Calculated properties

[rev-vdW-DF2] AlI2 on Al/Co-terminated CoAl(110) in the presence of preadsorbed chlorine (6.6 × 10¹⁴ atoms/cm²), supercell area of 0.91 nm² (remark: an adsorbed state may be short-lived): d(Al_ads–Co_surf), shortest = 2.33 Å, shortest Al_ads–Al_surf distance = 3.00 Å, d(I_ads–Co_surf), shortest = 2.64 Å, d(I_ads–Al_surf), shortest = 3.17 Å, maximum Al–I bond distance in the adsorbate = 2.84 Å